First-principles data

[GGA-PBEsol] PtPd12In3 (P4/mmm): density of states within about 0.4 eV of the Fermi level = 0.930 states/eV per atom
[HSE12] tetragonal Hf₄ZnGa intermetallic (P4/mcc): density of states within about 0.4 eV of the Fermi level = 0.595 states/eV per atom
[r2SCAN+SOC] Au5Ag2Cu (C2/m), neutral Cu interstitial, 32-atom cell: density of states within about 0.4 eV of the Fermi level = 0.288 states/eV per atom
[GGA-PBEsol] Pd4Au2Cu5 (C2/m): density of states within about 0.4 eV of the Fermi level = 0.451 states/eV per atom
[r²SCAN] As₃Se₄, two-dimensional structure (remark: doubtful): density of states within about 0.4 eV of the Fermi level = 0.356 states/eV per atom
[MS-B86bl] SiSn (Pmna): density of states within about 0.4 eV of the Fermi level = 0.114 states/eV per atom
[rVV10] rhombohedral tin selenide (Sn₃Se₄) (R-3m), Va_Sn⁰ (site 1 of 2), 28-atom supercell: density of states within about 0.4 eV of the Fermi level = 0.502 states/eV per atom
[GGA-PBEsol] orthorhombic chromium iron aluminum boride (CrFe₂AlB₄) (Pmmm), Ga_Al, 1 in every 4 substituted: density of states within about 0.4 eV of the Fermi level = 0.499 states/eV per atom, spin polarisation near the Fermi level = -9.80 %, net spin moment of the cell = 9.88 μB, largest spin moment on one atom = 1.141 μB